Compound	Symmetry	System	Method	Remark	Average ε_∞	Directionally averaged long-wavelength refractive index
monoclinic YSc₄InN₆	Cm, #8	+3.6% shear, axes [010] and [001]	PBEsol	doubtful	10.43	3.229